{"compound": "U₂W", "space_group": "I4/mmm, #139", "system": "(100) facet, 8.5 Å thick film", "method": "HSE12s", "work function φ [eV]": 3.21}
{"compound": "CaBi₂F₈", "system": "(100) film, roughly 8 angstroms thick, using the ordered phase's crystallographic axes, outermost fluorine atoms replaced by chlorine", "method": "DFT-HSE06", "calculated minimum direct band gap [eV]": 1.726}
{"compound": "CrPO5", "system": "Si substituting for P in a sheet, 1 in 4", "method": "r2SCAN+rVV10", "work function φ [eV]": 7.48}
{"compound": "gamma-indium monoselenide", "system": "Pt incorporated on the In sublattice (PtIn) (site 2 of 2), 1 out of 14", "method": "LDA+U", "remark": "doubtful: the moment doesn't fit the electron count, so bands are partly filled on this k-mesh", "calculated largest E_g near the Fermi energy [eV]": 0.234, "calculated ε(lowest unoccupied) − ε(highest occupied) [eV]": 0.000, "observed": "undoped InSe (γ, R3m): band gap = 1.29 eV"}
{"compound": "SrPdZnGe₂", "space_group": "I4̄m2, #119", "method": "MACE-MPA-0 (machine-learned potential)", "elastic constant C44 [GPa]": 9.57, "ν_H": 0.378, "longitudinal wave speed c_L in a polycrystal [km/s]": 3.673, "polycrystalline transverse sound velocity [km/s]": 1.629, "θ_D from the mean sound velocity [K]": 200.9}
{"compound": "Cu3Nb2O8", "space_group": "P-1", "system": "Cl substituting for O (site 3 of 4), 6.25% Cl", "method": "DFT-HSE06", "remark": "not the ground state", "net spin magnetisation per cell [μ_B]": 5, "maximum local spin moment [μ_B]": 0.747}
{"compound": "NbW₃Mo₂", "space_group": "Imma, #74", "system": "(110) facet, 4.0 Å thick film", "method": "DFT-HSE06", "remark": "doubtful: it includes the strain energy of another functional's geometry", "surface energy per unit area [J/m²]": 3.45}
{"compound": "Pt₄SSe₄Te₃", "space_group": "Pm, #6", "method": "rVV10", "atomic volume [Å³ per atom]": 23.2}
{"compound": "Ag₂AlF₅", "space_group": "Immm, #71", "system": "(100) facet, 9.2 Å thick film", "method": "DFT-PBEsol", "calculated band gap [eV]": 1.34}
{"compound": "triclinic CaGe₂O₅", "system": "Hf incorporated on the Ca sublattice (HfCa), 1 out of 4", "method": "SCAN+rVV10", "remark": "doubtful: it includes the strain energy of another functional's geometry", "substitutional energy [eV]": 1.60}
{"compound": "Sc₇In", "space_group": "Fm3̄m, #225", "system": "Lu incorporated on the Sc sublattice (LuSc) (next to 2 In and 10 Sc), 1 out of 28", "method": "DFT-PBEsol", "substitutional energy [eV]": 0.06}
{"compound": "Sc2Ni6Si", "system": "(100) film, about 8 Å thick (on the ordered crystal's own axes), with Pt for the outermost Ni", "method": "DFT-HSE06", "density of states within about 0.2 eV of the Fermi energy [states/eV per atom]": 0.395}